First-principles data

With DFT-PBEsol, we obtain for a (001)-oriented surface of Hf2O6Ti (P42/mnm) (d_slab = 4.7 Å) an E_vac − E_VBM of 4.2 eV. With rVV10, we obtain for an isolated sheet of Mo3S2Se3Te (Cm) (2-layer slab) (remark: doubtful) an E_vac − E_VBM of 4.4 eV. With vdW-DF-cx, we obtain for a sheet of Pd2S3 (Pmmn) (1 layer) an E_vac − E_VBM of 4.8 eV. Calculations on a (11-20)-cut slab of Br6CrMgRb (thickness ≈ 10 Å, Cl substituted for the outermost Br) with DFT (r2SCAN) yield an E_vac − E_VBM of 6.8 eV.